clean hexagonal La₂O₃(0001), O atom (bonded to H and C, and to La of the surface; donating an H bond to O) of intact adsorbed iPrOH, coverage 0.83 per nm² by r2SCAN ΔSCF on r2SCAN+rVV10 geometries (remark: its lab check passed, but had no case like this; the substrate's O line converged slowly; a little less sure, as it converged slowly) -> oxygen 1s core-electron binding energy shift (ΔCEBE) from the same level in the substrate 3.55 eV, final-state (screening) contribution to the O 1s binding energy shift from the substrate line 1.72 eV
non-crystalline Ga-Zn oxide of metal composition Ga:Zn = 1:5, O atom (of those within 4 Å) whose 1s level changes most at an O vacancy (charge 0) by r2SCAN ΔSCF (remark: not checked against measurements; a learned potential made the glass; some sites include a lasting rearrangement of the glass) -> site-averaged O 1s CLS in 3-fold zinc coordination (3 sites, site BE minus mean O BE in the defect-free film) -0.63 eV, site-averaged O 1s CLS in 4-fold zinc coordination (9 sites, site BE minus mean O BE in the defect-free film) -0.18 eV
layer of (100)-oriented o-Hf₀.₅Zr₀.₅O₂ with an amorphous Al₂O₃ underlayer, O atom (bonded to 3 Al at 1.77 to 1.85 Å; 2.7 Å from the defect's centre; 2.4 Å into the amorphous Al2O3 from the interface) at an O vacancy (charge -1; spin moment 1 μB; at the interface) in a stack by r2SCAN ΔSCF on HSE06 geometries (remark: atoms' shifts narrowly missed their lab check; one small model of the interface; the alloy is an ordered stand-in; the mean of any spin-split line; includes this model's interface dipole) -> O 1s core-level binding-energy shift relative to the mean line inside the defect-free orthorhombic Hf₀.₅Zr₀.₅O₂ 0.23 eV
bare Si(111), with adatoms and rest atoms (2×2), O atom (bonded to H and C; donating an H bond to O) of intact adsorbed acetylacetone (enol), coverage 0.65 per nm² by r2SCAN ΔSCF on r2SCAN+rVV10 geometries (remark: not checked against measurements; the real surface's full reconstruction is left out; at best metastable, as a reacted form is lower) -> O 1s core-level shift (CLS) vs. O bonded to H and C in gas-phase Hacac -1.85 eV, initial-state part of the O 1s shift (relative to O bonded to H and C in gaseous Hacac) -0.14 eV, final-state (screening) part of the O 1s shift (relative to O bonded to H and C in gaseous Hacac) -1.71 eV
non-crystalline In-Ga oxide of metal composition In:Ga = 1:5, O atom (neighbours Ga at 1.80 Å (which has 4 O), Ga at 1.82 Å (3 O); 2.64 Å from the defect) at an O vacancy (charge 0; the missing O was bonded to 1 In and 2 Ga; nearest metals Ga at 1.3 Å, Ga at 1.8 Å, In at 2.4 Å, Ga at 3.3 Å and Ga at 3.6 Å) by HSE06 ΔSCF on r2SCAN geometries (remark: not checked against measurements; a learned potential made the glass) -> core-electron binding energy shift ΔCEBE of O 1s from the O mean in the defect-free film -1.27 eV
SiO₂(101) (α-cristobalite, single SiOH: 4.9 nm⁻²), O atom (in a molecule with no bond to the surface; bonded to C; one of 6 alike) of intact adsorbed dicobalt hexacarbonyl tert-butylacetylene, coverage 0.61 per nm² by PBEsol ΔSCF on r2SCAN+rVV10 geometries (remark: not checked against measurements) -> core-level O 1s binding-energy shift (relative to O bonded to C in gaseous CCTBA) -0.42 eV
clean Pt(111) surface, O atom (bonded to H, and to 2 Pt of the surface) of intact adsorbed OH, coverage 0.94 per nm² by r2SCAN ΔSCF on r2SCAN+rVV10 geometries (remark: not checked against measurements) -> shift in O 1s core ionisation energy (binding energy plus adsorbate-free surface work function) relative to oxygen attached to 2 H in H₂O gas -3.71 eV, oxygen 1s chemical shift (initial-state part, relative to oxygen bonded to 2 H in H₂O vapour, after adding the work function of the surface without adsorbates) 2.09 eV, final-state (FS) term of the O 1s CLS (ref. O bound to 2 H in H₂O gas, adsorbate-free surface WF added) -5.80 eV
non-crystalline In-Zn oxide of metal composition In:Zn = 2:1, O atom (neighbours In at 2.10 Å (which has 5 O), In at 2.11 Å (5 O), In at 2.14 Å (5 O); 2.44 Å from the defect) at an O vacancy holding two H (charge 0; as two H on metals; the missing O was bonded to 4 In; nearest metals In at 2.1 Å, In at 2.3 Å, In at 2.4 Å, In at 2.8 Å and Zn at 3.7 Å) by r2SCAN ΔSCF (remark: not checked against measurements; a learned potential made the glass) -> core-electron binding energy shift ΔCEBE of O 1s from the O mean in the defect-free film -0.27 eV
SiO₂-capped Si₀.₇₅Ge₀.₂₅(110) pseudomorphically strained to silicon, O atom (bonded to 2 Si at 1.61 to 1.62 Å with an angle of 131°; 2.6 Å from the defect's centre; 5.3 Å into the amorphous SiO2 from the interface) at an O dangling bond (backed by one Si) with F in place of the O (charge 0; 5.8 Å into the amorphous SiO2 from the interface) in a stack by HSE06 ΔSCF (remark: atoms' shifts narrowly missed their lab check; one small model of the interface) -> change in the same atom's O 1s binding energy on introducing the defect 0.27 eV
non-crystalline In-Ga oxide of metal composition In:Ga = 1:2, O atom (neighbours Ga at 1.79 Å (which has 4 O), Ga at 1.87 Å (4 O), Ga at 2.08 Å (5 O)), defect-free, quenched sample 4 by LAK ΔSCF on r2SCAN geometries (remark: not checked against measurements; a learned potential made the glass) -> core-electron binding energy shift ΔCEBE of O 1s from the O mean in the defect-free film -0.37 eV
amorphous In-Ga-Zn oxide (In:Ga:Zn = 3:1:2), O atom (of a hydroxyl; neighbours Ga at 1.92 Å (which has 4 O), Zn at 2.21 Å (3 O), In at 2.23 Å (6 O); H at 1.007 Å; 1.01 Å from the defect) at interstitial H (charge -1; as a hydroxyl; nearest metals Ga at 2.3 Å, Zn at 2.6 Å, In at 2.7 Å, Ga at 2.8 Å and In at 2.8 Å) by HSE06 ΔSCF on r2SCAN geometries (remark: a learned potential made the glass; it may ionize in a larger cell; metals trap two of the electrons, and in HSE06 such forms are almost never as stable as charge +1; without the cell's charged background, about 0.2 eV higher per unit of positive charge) -> core-electron binding energy shift ΔCEBE of O 1s from the O mean in the defect-free film 1.75 eV
non-crystalline Ga-Zn oxide of metal composition Ga:Zn = 2:1, O atom (neighbours Ga at 1.82 Å (which has 4 O), Zn at 1.92 Å (4 O), Zn at 1.94 Å (5 O); 2.74 Å from the defect) at interstitial H (charge -1; as H on metal; nearest metals Ga at 1.6 Å, Ga at 2.7 Å, Zn at 2.8 Å, Zn at 3.0 Å and Ga at 3.0 Å) by HSE06 ΔSCF on r2SCAN geometries (remark: not checked against measurements; a learned potential made the glass; usually not the lowest form at this charge; includes a lasting rearrangement of the glass; without the cell's charged background, about 0.2 eV higher per unit of positive charge) -> core-electron binding energy shift ΔCEBE of O 1s from the O mean in the defect-free film -0.92 eV
bilayer of a-Al₂O₃ on top of a-SiO₂, O atom (bonded to 1 Si at 1.60 Å and 1 Al at 1.76 Å with an angle of 131°; 5.1 Å from the defect's centre; 0.5 Å into the amorphous Al2O3 from the interface) at an O vacancy (charge 0; 2.6 Å into the amorphous Al2O3 from the interface) in a stack by r2SCAN ΔSCF on HSE06 geometries (remark: atoms' shifts narrowly missed their lab check; one small model of the interface) -> change in the same atom's O 1s binding energy on introducing the defect -0.07 eV
bilayer of a-La₂O₃ on top of a-HfO₂, O atom (bonded to 3 La at 2.26 to 2.37 Å; 3.8 Å from the defect's centre; 6.2 Å into the amorphous La2O3 from the interface) at an O vacancy (charge +1; spin moment 1 μB; 3.5 Å into the amorphous La2O3 from the interface) in a stack by r2SCAN ΔSCF on HSE06 geometries (remark: atoms' shifts narrowly missed their lab check; one small model of the interface; the mean of any spin-split line) -> O 1s CLS vs. mean BE inside defect-free a-La₂O₃ -0.16 eV
amorphous InGaZnO₄ quenched at 3 K/ps, O atom (neighbours Zn at 1.96 Å (which has 4 O), In at 2.10 Å (6 O), Zn at 2.14 Å (4 O), In at 2.20 Å (5 O)), defect-free, quenched sample 6 by r2SCAN ΔSCF (remark: not checked against measurements; a learned potential made the glass) -> core-electron binding energy shift ΔCEBE of O 1s from the O mean in the defect-free film -0.57 eV
layer of (100)-oriented o-Hf₀.₅Zr₀.₅O₂ with an amorphous SiO₂ underlayer, O atom (bonded to 1 Si at 1.58 Å and 1 Hf at 2.07 Å with an angle of 97°; 4.7 Å from the defect's centre; 0.5 Å into the amorphous SiO2 from the interface) at an O vacancy (charge -2; 3.0 Å into the orthorhombic Hf0.5Zr0.5O2 from the interface) in a stack by HSE06 ΔSCF (remark: atoms' shifts narrowly missed their lab check; one small model of the interface; the alloy is an ordered stand-in) -> change in the same atom's O 1s binding energy on introducing the defect -0.33 eV
bilayer of a-Al₂O₃ on top of a-In₃GaZn₂O₈, O atom (bonded to 3 Al at 1.79 to 1.85 Å; 2.6 Å from the defect's centre; 3.0 Å into the amorphous Al2O3 from the interface) at an O vacancy (charge +2; 2.1 Å into the amorphous Al2O3 from the interface) in a stack by r2SCAN ΔSCF on HSE06 geometries (remark: atoms' shifts narrowly missed their lab check; one small model of the interface; includes a wider rearrangement of the stack; atoms move off their sites) -> change in the same atom's O 1s binding energy on introducing the defect 1.31 eV
bilayer of a-HfO₂ on top of a-In₂O₃, O atom (bonded to 4 In at 2.08 to 2.21 Å; 2.0 Å from the defect's centre; 3.8 Å into the amorphous In2O3 from the interface) at an O vacancy (charge +2; 2.6 Å into the amorphous In2O3 from the interface) in a stack by PBEsol ΔSCF on HSE06 geometries (remark: atoms' shifts narrowly missed their lab check; one small model of the interface; includes a wider rearrangement of the stack) -> O 1s CLS vs. mean BE inside defect-free a-In₂O₃ 0.37 eV, O 1s binding energy shift due to initial-state effects, relative to the line averaged over the interior of the amorphous In₂O₃ before the defect is introduced 0.30 eV, screening contribution to the O 1s binding-energy shift with respect to the average inside the a-In₂O₃ without the defect 0.07 eV
non-crystalline Ga-Zn oxide of metal composition Ga:Zn = 1:1, O atom (of a hydroxyl; neighbours Ga at 1.83 Å (which has 4 O), Ga at 2.04 Å (5 O); H at 0.968 Å; 0.97 Å from the defect) at an O vacancy holding two H (charge +2; as one H on metal and a hydroxyl; the missing O was bonded to 2 Ga and 1 Zn; nearest metals Ga at 1.7 Å, Ga at 1.9 Å, Zn at 2.3 Å, Zn at 2.7 Å and Ga at 3.4 Å) by LAK ΔSCF on r2SCAN geometries (remark: a learned potential made the glass; without the cell's charged background, about 0.2 eV higher per unit of positive charge) -> core-electron binding energy shift ΔCEBE of O 1s from the O mean in the defect-free film 2.10 eV
ordered Hf₀.₅Zr₀.₅O₂ (space group Pc), (Sr_Hf–Ti_Hf) defect complex, polar orthorhombic phase, Hf and Zr in alternate (001) planes, charge -2, atom: O with 1 Ti at 1.79 Å, 1 Zr at 2.20 Å and 1 Sr at 2.45 Å, 1.8 Å from the defect by r2SCAN ΔSCF (remark: such values missed their lab check) -> oxygen 1s core-electron binding energy minus its value at the same site in the defect-free lattice -0.38 eV, O 1s core-level binding energy shift relative to the average over O sites in the perfect crystal -0.60 eV, initial-state O 1s binding-energy shift with respect to the corresponding site in the pristine crystal -0.04 eV, final-state term of the O 1s CLS (referenced to the equivalent site in the defect-free bulk) -0.34 eV
amorphous In-Ga-Zn oxide (In:Ga:Zn = 1:4:1), O atom (neighbours Ga at 1.82 Å (which has 3 O), Ga at 1.86 Å (5 O), Zn at 2.02 Å (5 O); 2.86 Å from the defect) at interstitial H (charge -1; as H on metal; nearest metals Ga at 1.6 Å, Zn at 1.8 Å, Ga at 2.8 Å, Ga at 2.9 Å and In at 3.1 Å) by HSE06 ΔSCF on r2SCAN geometries (remark: not checked against measurements; a learned potential made the glass; usually not the lowest form at this charge; includes a lasting rearrangement of the glass; without the cell's charged background, about 0.2 eV higher per unit of positive charge) -> core-electron binding energy shift ΔCEBE of O 1s from the O mean in the defect-free film -0.60 eV
am-HfO₂ with a surface OH concentration of 6.7 per nm², O atom (in C4H13HfN2O; bonded to H and Hf; accepting 2 H bonds from O) of the adsorbed product of the step O-Hf(NMe2)3* + H2O → O-Hf(NMe2)2(OH)* + HNMe2 (earlier: Hf(NMe2)4 binds at O-H and loses NMe2 as HNMe2), coverage 0.84 per nm² by r2SCAN ΔSCF on r2SCAN+rVV10 geometries (remark: not checked against measurements; one small patch, and a learned potential made the glass; the product may have lower forms) -> O 1s core-level shift with respect to O bound to 2 H atoms in gaseous H₂O -3.86 eV, initial-state component of the O 1s binding energy shift with respect to O coordinated by 2 H atoms in gaseous H₂O -0.75 eV, O 1s core-level shift minus its initial-state part, relative to O bonded to 2 H in gas-phase H₂O -3.11 eV
amorphous In-Ga-Zn oxide (In:Ga:Zn = 2:1:1), O atom (of a hydroxyl; neighbours Ga at 1.91 Å (which has 4 O), Zn at 2.00 Å (4 O), In at 2.47 Å (7 O); H at 0.981 Å; 0.98 Å from the defect) at interstitial H (charge -1; as a hydroxyl; nearest metals Ga at 2.2 Å, Zn at 2.3 Å, In at 2.4 Å, In at 3.0 Å and In at 3.0 Å) by r2SCAN ΔSCF (remark: a learned potential made the glass; it may ionize in a larger cell; metals trap two of the electrons, and in HSE06 such forms are almost never as stable as charge +1; without the cell's charged background, about 0.2 eV higher per unit of positive charge) -> core-electron binding energy shift ΔCEBE of O 1s from the O mean in the defect-free film 1.33 eV
SiO2 on Si(001) (model 3), O atom (bonded to 2 Si at 1.62 to 1.64 Å with an angle of 144°; 4.1 Å from the defect's centre; 0.6 Å into the amorphous SiO2 from the interface) at a Si vacancy with added H (charge 0; spin moment 1 μB; 3.0 Å into the Si from the interface) in a stack by PBEsol ΔSCF on HSE06 geometries (remark: atoms' shifts narrowly missed their lab check; one small model of the interface; the mean of any spin-split line; atoms move off their sites) -> O 1s CLS vs. mean BE inside defect-free a-SiO₂ -0.83 eV
ZrO₂ on Si(001) with an interfacial SiO₂ layer, O atom (bonded to 1 Si at 1.61 Å and 1 Zr at 2.05 Å with an angle of 95°; 2.1 Å from the defect's centre; 2.4 Å into the amorphous SiO2 from the SiO2/ZrO2 interface nearest the channel's upper face) at interstitial H (charge -1; 2.8 Å into the amorphous SiO2 from the Si/SiO2 interface at the channel's upper face) in a stack by HSE06 ΔSCF (remark: atoms' shifts narrowly missed their lab check; one small model of the interface; atoms move off their sites) -> change in the same atom's O 1s binding energy on introducing the defect -2.25 eV
HfO2/SiO2 on Si0.5Ge0.5(001) strained to Si, O atom (bonded to 2 Si at 1.60 Å with an angle of 158°; 4.2 Å from the defect's centre; 3.0 Å into the amorphous SiO2 from the SiO2/HfO2 interface nearest the channel's upper face) at a Si dangling bond (backed by two Si and one Ge) with added F (charge 0; 0.2 Å into the amorphous SiO2 from the Si0.5Ge0.5/SiO2 interface at the channel's upper face) in a stack by HSE06 ΔSCF (remark: atoms' shifts narrowly missed their lab check; one small model of the interface; the alloy is an ordered stand-in) -> ΔE_B(O 1s) relative to the average inside the defect-free amorphous SiO₂ on the upper channel surface -0.12 eV
non-crystalline Ga-Zn oxide of metal composition Ga:Zn = 1:2, O atom (of a hydroxyl; neighbours Ga at 1.85 Å (which has 4 O), Zn at 2.00 Å (4 O), Zn at 2.32 Å (5 O); H at 1.002 Å; 1.0 Å from the defect) at interstitial H (charge +1; as a hydroxyl; nearest metals Zn at 2.2 Å, Ga at 2.5 Å, Zn at 2.5 Å, Zn at 2.9 Å and Ga at 3.0 Å) by HSE06 ΔSCF on r2SCAN geometries (remark: a learned potential made the glass; without the cell's charged background, about 0.2 eV higher per unit of positive charge) -> core-electron binding energy shift ΔCEBE of O 1s from the O mean in the defect-free film 1.13 eV
a-InGaZnO (In:Ga:Zn = 2:3:1), O atom (neighbours Ga at 1.83 Å (which has 3 O), Ga at 1.85 Å (4 O), Ga at 1.87 Å (5 O); 2.45 Å from the defect) at interstitial H (charge -1; as H on metal; nearest metals Ga at 1.6 Å, Ga at 2.3 Å, Ga at 2.5 Å, Ga at 2.7 Å and Ga at 3.0 Å) by r2SCAN ΔSCF (remark: not checked against measurements; a learned potential made the glass; usually not the lowest form at this charge; without the cell's charged background, about 0.2 eV higher per unit of positive charge) -> core-electron binding energy shift ΔCEBE of O 1s from the O mean in the defect-free film -0.11 eV
Al₂O₃-covered Si(001), O atom (bonded to 3 Al at 1.76 to 1.84 Å; 4.5 Å from the defect's centre; 2.4 Å into the amorphous Al2O3 from the interface) at an O vacancy (charge +2; 4.3 Å into the amorphous Al2O3 from the interface) in a stack by PBEsol ΔSCF on HSE06 geometries (remark: atoms' shifts narrowly missed their lab check; one small model of the interface; includes a wider rearrangement of the stack; an unsure alignment) -> O 1s CLS vs. mean BE inside defect-free a-Al₂O₃ 0.47 eV, O 1s binding energy shift due to initial-state effects, relative to the line averaged over the interior of the amorphous Al₂O₃ before the defect is introduced 0.64 eV, screening contribution to the O 1s binding-energy shift with respect to the average inside the a-Al₂O₃ without the defect -0.17 eV
a-InGaZnO (In:Ga:Zn = 1:3:6), O atom (neighbours Ga at 1.93 Å (which has 4 O), Zn at 1.97 Å (4 O), Zn at 1.99 Å (3 O), In at 2.16 Å (5 O); 2.54 Å from the defect) at an O vacancy (charge +2; the missing O was bonded to 1 Ga and 3 Zn; nearest metals Zn at 2.0 Å, Zn at 2.5 Å, Zn at 2.8 Å, Zn at 2.8 Å and Ga at 3.0 Å) by LAK ΔSCF on r2SCAN geometries (remark: not checked against measurements; a learned potential made the glass; includes a lasting rearrangement of the glass; without the cell's charged background, about 0.2 eV higher per unit of positive charge) -> core-electron binding energy shift ΔCEBE of O 1s from the O mean in the defect-free film 1.18 eV
a-InGaZnO (In:Ga:Zn = 4:1:1), O atom (neighbours Zn at 1.96 Å (which has 5 O), In at 2.04 Å (5 O), In at 2.06 Å (6 O); 3.15 Å from the defect) at an O vacancy holding one H (charge -1; as H on metal; the missing O was bonded to 3 In; nearest metals In at 1.4 Å, In at 2.2 Å, In at 2.6 Å, In at 3.6 Å and Ga at 3.8 Å) by r2SCAN ΔSCF (remark: not checked against measurements; a learned potential made the glass; metals trap two of the electrons, and in HSE06 such forms are almost never as stable as charge +1; includes a lasting rearrangement of the glass; without the cell's charged background, about 0.2 eV higher per unit of positive charge) -> core-electron binding energy shift ΔCEBE of O 1s from the O mean in the defect-free film -0.77 eV
non-crystalline Ga-Zn oxide of metal composition Ga:Zn = 5:1, O atom (neighbours Ga at 1.83 Å (which has 4 O), Ga at 1.94 Å (5 O), Ga at 1.96 Å (4 O); 2.61 Å from the defect) at an O vacancy holding two H (charge 0; as two H on metals; the missing O was bonded to 3 Ga; nearest metals Ga at 1.8 Å, Ga at 2.1 Å, Ga at 2.2 Å, Ga at 3.1 Å and Zn at 3.4 Å) by LAK ΔSCF on r2SCAN geometries (remark: not checked against measurements; a learned potential made the glass) -> core-electron binding energy shift ΔCEBE of O 1s from the O mean in the defect-free film 0.48 eV